{"formula": "tetragonal CaPt4Sb3Sr2", "sg": "P-4m2, #115", "xc": "r2SCAN", "unscreened free-carrier plasma energy ħω_p [eV]": 3.63, "minimum unscreened plasma energy over polarizations [eV]": 3.48, "lowest plasmon frequency [eV]": 13.23, "plasmonic figure of merit −ε′/ε″ at 633 nm": 0.10, "αs (opaque sample) [%]": 50, "T_lum (film thickness 10 nm) [%]": 40}
{"formula": "BaIrAl3", "sg": "Imma", "xc": "r2SCAN", "unscreened free-carrier plasma energy ħω_p [eV]": 1.76, "minimum unscreened plasma energy over polarizations [eV]": 1.67, "lowest plasmon frequency [eV]": 12.43, "αs (opaque sample) [%]": 52, "T_lum (film thickness 10 nm) [%]": 23, "spectral width of the indefinite-permittivity range [eV]": 0.00}
{"formula": "trigonal BrClPu", "sg": "P3m1, #156", "xc": "r²SCAN+rVV10", "unscreened free-carrier plasma energy ħω_p [eV]": 0.59, "minimum unscreened plasma energy over polarizations [eV]": 0.31, "lowest plasmon frequency [eV]": 12.52, "αs (opaque sample) [%]": 73, "T_lum (film thickness 10 nm) [%]": 86, "spectral width of the indefinite-permittivity range [eV]": 0.00}
{"formula": "hexagonal Ru5Si3", "sg": "P63/mcm, #193", "xc": "r2SCAN", "unscreened free-carrier plasma energy ħω_p [eV]": 2.72, "minimum unscreened plasma energy over polarizations [eV]": 1.78, "αs (opaque sample) [%]": 44, "T_lum (film thickness 10 nm) [%]": 22, "spectral width of the indefinite-permittivity range [eV]": 0.00, "average interband dielectric loss factor ε″ over the 800–2500 nm band": 39}
{"formula": "Ca2ScPt3Ge4", "sg": "P-4m2", "xc": "r2SCAN", "unscreened free-carrier plasma energy ħω_p [eV]": 4.14, "minimum unscreened plasma energy over polarizations [eV]": 3.14, "lowest plasmon frequency [eV]": 14.60, "αs (opaque sample) [%]": 43, "T_lum (film thickness 10 nm) [%]": 28, "spectral width of the indefinite-permittivity range [eV]": 0.00}
{"formula": "tetragonal Ge2InPd7", "sg": "I4/mmm, #139", "xc": "r2SCAN", "unscreened free-carrier plasma energy ħω_p [eV]": 4.78, "minimum unscreened plasma energy over polarizations [eV]": 4.54, "plasmonic figure of merit −ε′/ε″ at 633 nm": 0.43, "αs (opaque sample) [%]": 36, "T_lum (film thickness 10 nm) [%]": 27, "spectral width of the indefinite-permittivity range [eV]": 0.00}
{"formula": "tetragonal HfRh2Y2", "sg": "P4/mbm, #127", "xc": "r2SCAN", "unscreened free-carrier plasma energy ħω_p [eV]": 3.14, "minimum unscreened plasma energy over polarizations [eV]": 2.78, "lowest plasmon frequency [eV]": 10.36, "αs (opaque sample) [%]": 41, "T_lum (film thickness 10 nm) [%]": 21, "spectral width of the indefinite-permittivity range [eV]": 0.00}
{"formula": "tetragonal Ag4As3SbSr2", "sg": "P-4m2, #115", "xc": "r2SCAN", "unscreened free-carrier plasma energy ħω_p [eV]": 4.20, "minimum unscreened plasma energy over polarizations [eV]": 1.21, "lowest plasmon frequency [eV]": 12.70, "αs (opaque sample) [%]": 50, "T_lum (film thickness 10 nm) [%]": 41, "spectral width of the indefinite-permittivity range [eV]": 0.85}
{"formula": "orthorhombic Cu5Pt5Sr2", "sg": "Pmmm, #47", "xc": "r2SCAN", "unscreened free-carrier plasma energy ħω_p [eV]": 4.04, "minimum unscreened plasma energy over polarizations [eV]": 3.63, "plasmonic figure of merit −ε′/ε″ at 633 nm": 0.15, "αs (opaque sample) [%]": 41, "T_lum (film thickness 10 nm) [%]": 21, "spectral width of the indefinite-permittivity range [eV]": 0.00}
{"formula": "trigonal Be8Re3Ta", "sg": "P3m1, #156", "xc": "r2SCAN", "unscreened free-carrier plasma energy ħω_p [eV]": 4.25, "minimum unscreened plasma energy over polarizations [eV]": 3.93, "lowest plasmon frequency [eV]": 8.81, "αs (opaque sample) [%]": 42, "T_lum (film thickness 10 nm) [%]": 21, "spectral width of the indefinite-permittivity range [eV]": 0.00}
{"formula": "cubic FeV3", "sg": "Fm-3m, #225", "xc": "r2SCAN", "unscreened free-carrier plasma energy ħω_p [eV]": 4.97, "lowest plasmon frequency [eV]": 10.30, "αs (opaque sample) [%]": 36, "T_lum (film thickness 10 nm) [%]": 12, "average interband dielectric loss factor ε″ over the 800–2500 nm band": 51}
{"formula": "rhombohedral Pd2Rh3", "sg": "R-3m, #166", "xc": "r2SCAN", "unscreened free-carrier plasma energy ħω_p [eV]": 7.04, "minimum unscreened plasma energy over polarizations [eV]": 6.00, "lowest plasmon frequency [eV]": 8.53, "plasmonic figure of merit −ε′/ε″ at 633 nm": 1.2, "αs (opaque sample) [%]": 17, "T_lum (film thickness 10 nm) [%]": 13}
{"formula": "hexagonal Ir6ScSi4", "sg": "P-6m2, #187", "xc": "r2SCAN", "unscreened free-carrier plasma energy ħω_p [eV]": 2.67, "minimum unscreened plasma energy over polarizations [eV]": 2.35, "lowest plasmon frequency [eV]": 23.71, "αs (opaque sample) [%]": 49, "T_lum (film thickness 10 nm) [%]": 23, "spectral width of the indefinite-permittivity range [eV]": 0.00}
{"formula": "Pt3Bi2", "sg": "Ibam", "xc": "r2SCAN", "unscreened free-carrier plasma energy ħω_p [eV]": 3.88, "minimum unscreened plasma energy over polarizations [eV]": 3.44, "lowest plasmon frequency [eV]": 13.72, "plasmonic figure of merit −ε′/ε″ at 633 nm": 0.22, "αs (opaque sample) [%]": 38, "T_lum (film thickness 10 nm) [%]": 25}
{"formula": "BaAu2ZnIn", "sg": "I-4m2", "xc": "r2SCAN", "unscreened free-carrier plasma energy ħω_p [eV]": 5.12, "minimum unscreened plasma energy over polarizations [eV]": 3.96, "lowest plasmon frequency [eV]": 8.17, "plasmonic figure of merit −ε′/ε″ at 633 nm": 0.53, "αs (opaque sample) [%]": 33, "T_lum (film thickness 10 nm) [%]": 30}
{"formula": "Y6GeBi2Te3", "sg": "C2/m", "xc": "r²SCAN+rVV10", "unscreened free-carrier plasma energy ħω_p [eV]": 3.49, "minimum unscreened plasma energy over polarizations [eV]": 3.35, "lowest plasmon frequency [eV]": 1.06, "energy width of the transparent range above the plasmon [eV]": 0.00, "αs (opaque sample) [%]": 63, "T_lum (film thickness 10 nm) [%]": 41}